Within r2SCAN, vacancy-mediated migration of aluminum in Ti₂N (titanium nitride) [P4₂/mnm, No. 136] (substituting for Ti, as a complex with a vacant Ti site) is found to have a m_Al at the TS of 0.0 Bohr magnetons, a V_rel (saddle point) of -3.8 Å³ and a shortest Al-N interatomic distance at the saddle point of 2.01 Å.

Within r2SCAN, Al on Ta's site in Ta2C [P-3m1] is found to have an atomic magnetic moment of aluminum of 0.0 Bohr magnetons, a trace of the relaxation volume tensor of -2.4 Å³ and a shortest aluminum-carbon distance of 2.26 Å.